r2SCAN on r2SCAN+rVV10 geometries predicts that a surface Cu atom (bonded to 9 Cu, and to N of the adsorbate; 0.2 Å above the adsorbate-free surface's top heavy atom) beside intact adsorbed NMe3 on bare Cu(111) (coverage 1.14 per nm²) has a Q_Bader of Cu (ground state) of 0.15 e and a Bader charge on core-ionised Cu, counting the hole's positive charge of 0.65 e.
r2SCAN meta-GGA predicts that diffusion of interstitial Cu in WN (Pm-3m, cubic) has a Bader charge on Cu in the most stable configuration of 0.83 e, a magnetic moment of Cu in the lowest-energy state of 0.0 Bohr magnetons, a relaxation volume Ω_rel of the lowest-energy state of 6.4 Å^3 and a shortest Cu-N distance in the lowest-energy state of 2.10 Å.
r2SCAN meta-GGA gives Cu_Zr in a-Zr61Ni39 (averaged over sites) (remark: a learned potential made the glass) an atoms-in-molecules (AIM) charge on Cu of -0.48 e, a Bader volume of Cu of 16.3 Å^3, a local magnetic moment of Cu of 0.0 Bohr magnetons and a nearest-neighbour distance from Cu of 2.50 Å.
r2SCAN meta-GGA gives vacancy-mediated migration of Cu in MoSi2 (I4/mmm, tetragonal) (on the Si sublattice, in a pair with one Si vacancy) a Bader charge on Cu in the most stable configuration of -0.13 e, a magnetic moment of Cu in the lowest-energy state of 0.0 Bohr magnetons, a relaxation volume Ω_rel of the lowest-energy state of -0.9 Å^3, a shortest Cu-Si distance in the lowest-energy state of 2.44 Å and a shortest Cu-Mo distance in the lowest-energy state of 2.66 Å.
r2SCAN meta-GGA predicts that copper on an iridium site at an antiphase domain boundary lying on (110) in IrAl (Pm-3m, cubic) (shift vector 1/2[1-11], laterally offset from the ideal fault structure) has a net atomic charge of Cu from Bader analysis, site nearest the fault plane of -0.51 e, a nearest-neighbor distance of Cu on the site nearest the fault plane of 2.574 Å, a Bader charge on Cu in the bulk-like region far from the fault of -0.70 e, a shortest bond length of Cu in the bulk-like region away from the fault of 2.551 Å and a relaxation volume Ω_rel in the bulk-like region distant from the fault of -1.1 Å^3.
r2SCAN meta-GGA gives an interstitial Cu atom in densified a-SiO2 (charge state +2, averaged over the lowest-energy site in each cell) (remark: the glass is a bond-switching model) an atoms-in-molecules (AIM) charge on Cu of 1.29 e and a total spin magnetic moment of 1 Bohr magnetons.
r2SCAN meta-GGA gives amorphous Ta36Si14N50 with one added Cu atom (relaxed from the largest voids, site-averaged) (remark: a learned potential made the glass) a q_Bader(Cu) at the energy minimum of 0.34 e, a volume of the Bader basin of Cu at its resting site of 12.5 Å^3, a local magnetic moment of Cu in the relaxed position of 0.0 Bohr magnetons and a relaxed NN distance around Cu of 1.98 Å.
r2SCAN+rVV10 predicts that one Cu atom on free-standing monolayer 1H-MoS2 with O in place of one S of the upper face (where it lands from below) has an atoms-in-molecules (AIM) charge on Cu of 0.50 e, a site-projected moment of Cu (Hirshfeld scheme) of 0.18 Bohr magnetons, a total spin magnetic moment of 1 Bohr magnetons, a r_min(Cu–S) of 2.21 Å and a r_min(Cu–Mo) of 2.75 Å.
r2SCAN meta-GGA predicts that amorphous Na2Si2O5 with one added Cu atom (charge state +1, averaged over cells) (remark: a learned potential made the glass; a saddle is unconfirmed) has a Bader charge of Cu at the highest-energy point of the migration path of 0.66 e, a N↑ − N↓ at the saddle point of migration of 0 Bohr magnetons, a NN distance of Cu (migration transition state, TS) of 1.86 Å and a network deformation energy of the glass in the activated state of the diffusion hop of 1.77 eV.
r2SCAN meta-GGA gives Cu migration by the interstitial mechanism in Mo2C (Pbcn) (axes a < c < b) a QB(Cu, TS) from Bader charge analysis of -0.30 e, a Cu magnetic moment at the saddle point of 0.0 Bohr magnetons, a transition-state relaxation volume of 13.7 Å^3, a minimum Cu-Mo distance at the transition state of 2.18 Å and a minimum Cu-C distance at the transition state of 2.67 Å.
r2SCAN meta-GGA predicts that an extra Cu atom in amorphous Ni50Ta50 (relaxed from the largest voids, mean over sites) (remark: a learned potential made the glass) has an atoms-in-molecules (AIM) charge on Cu at the saddle of the easiest diffusion jump of -0.64 e, an atomic volume of Cu from Bader analysis, saddle point of the easiest hop of 13.2 Å^3, a magnetic moment of Cu at the saddle point of the lowest-barrier hop of 0.0 Bohr magnetons and a first-neighbor distance of Cu at the saddle of the hop with the lowest activation energy of 2.33 Å.
r2SCAN meta-GGA predicts that an extra Cu atom in amorphous ZrB2 (relaxed from the largest voids, mean over sites) (remark: a learned potential made the glass) has a q_Bader(Cu) at the energy minimum of -0.41 e, a volume of the Bader basin of Cu at its resting site of 13.0 Å^3, a local magnetic moment of Cu in the relaxed position of 0.0 Bohr magnetons and a relaxed NN distance around Cu of 2.03 Å.
r2SCAN meta-GGA predicts that Cu substituting for Al at the unstable stacking fault for [001] slip on the (110) plane of RuAl (Pm-3m, cubic) (remark: this method probably overstates the magnetism) has a net atomic charge of Cu from Bader analysis, site nearest the fault plane of -0.01 e, a nearest-neighbor distance of Cu on the site nearest the fault plane of 2.433 Å, a Bader charge on Cu in the bulk-like region far from the fault of 0.06 e and a shortest bond length of Cu in the bulk-like region away from the fault of 2.556 Å.
r2SCAN meta-GGA predicts that amorphous Al3O3N with one added Cu atom (charge state +1, averaged over the lowest-energy site in each cell) (remark: a learned potential made the glass) has an atoms-in-molecules (AIM) charge on Cu of 0.55 e and a total spin magnetic moment of 0 Bohr magnetons.
r2SCAN meta-GGA gives amorphous Cu50Ta50 with one added Cu atom (relaxed from the largest voids, site-averaged) (remark: a learned potential made the glass) a q_Bader(Cu) at the energy minimum of -0.44 e, a volume of the Bader basin of Cu at its resting site of 12.9 Å^3, a local magnetic moment of Cu in the relaxed position of 0.0 Bohr magnetons and a relaxed NN distance around Cu of 2.29 Å.
r2SCAN meta-GGA predicts that a Na substitutional on Cu in Cu2O (Pn-3m, cubic) (charge 0, atom: Cu with 2 O at 1.83 to 1.84 Å, 3.1 Å from the defect) has a QTAIM atomic charge of Cu in the ground state of 0.54 e and a Cu Bader charge variation ΔQ with respect to the perfect lattice of -0.01 e.
r2SCAN meta-GGA predicts that interstitial Cu at the intrinsic stacking fault on (111) in BN (F-43m) (charge +1) has a copper Bader net charge at the most energetically favourable site within the fault of 0.54 e, a shortest interatomic distance from Cu at its lowest-energy position in the fault of 1.723 Å, a Bader charge on Cu in the bulk-like region far from the fault of 0.56 e and a shortest bond length of Cu in the bulk-like region away from the fault of 1.758 Å.
r2SCAN meta-GGA predicts that an extra Cu atom in amorphous HfO2 (charge 0, mean over cells' lowest sites) (remark: a learned potential made the glass; charge or spin leaves the guest in some cells) has an atoms-in-molecules (AIM) charge on Cu of 0.50 e and a total spin magnetic moment of 1 Bohr magnetons.
r2SCAN meta-GGA gives vacancy-mediated migration of Cu in W (Im-3m, cubic) (on the W sublattice, in a pair with one W vacancy) a QB(Cu, TS) from Bader charge analysis of -0.31 e, a Cu magnetic moment at the saddle point of 0.0 Bohr magnetons, a transition-state relaxation volume of -8.1 Å^3 and a minimum Cu-W distance at the transition state of 2.65 Å.
r2SCAN meta-GGA predicts that (111) cleavage with Cu occupying interstitial sites on the fracture plane in Si (Fd-3m, cubic) (1.95 Cu atoms/nm² (1 per 4 primitive in-plane cells), charge-neutral supercell, cleavage plane between atomic layers 2.36 Å apart, Cu in the crystal prior to cleavage) has a partial charge on copper from Bader analysis of 0.04 e, a shortest copper-silicon distance of 2.397 Å and an out-of-plane expansion at the sheet of 0.03 Å.
r2SCAN meta-GGA predicts that vacancy-mediated migration of Cu in ZrC (Fm-3m, cubic) (on the Zr sublattice, in a pair with one Zr vacancy) has a Bader charge on Cu in the most stable configuration of 0.34 e, a magnetic moment of Cu in the lowest-energy state of 0.0 Bohr magnetons, a relaxation volume Ω_rel of the lowest-energy state of -6.2 Å^3 and a shortest Cu-C distance in the lowest-energy state of 2.13 Å.
r2SCAN meta-GGA predicts that Cu migration by the vacancy mechanism in HfC (Fm-3m) (on Hf's site, paired with a vacancy of Hf) has a QB(Cu, TS) from Bader charge analysis of 0.41 e, a Cu magnetic moment at the saddle point of 0.0 Bohr magnetons, a transition-state relaxation volume of 3.9 Å^3 and a minimum Cu-C distance at the transition state of 1.94 Å.
r2SCAN meta-GGA gives amorphous Hf41Si11N48 with one added Cu atom (relaxed from the largest voids, site-averaged) (remark: a learned potential made the glass) a q_Bader(Cu) at the energy minimum of -0.31 e, a volume of the Bader basin of Cu at its resting site of 16.8 Å^3, a local magnetic moment of Cu in the relaxed position of 0.0 Bohr magnetons and a relaxed NN distance around Cu of 2.06 Å.
r2SCAN meta-GGA gives a Cu substitutional on N in MoN (Pnma, orthorhombic) a partial charge on copper from Bader analysis of -0.61 e, a magnetic moment on the Cu atom of 0.0 Bohr magnetons, a defect relaxation volume of 8.5 Å^3, a shortest copper-molybdenum distance of 2.34 Å and a shortest copper-nitrogen distance of 2.84 Å.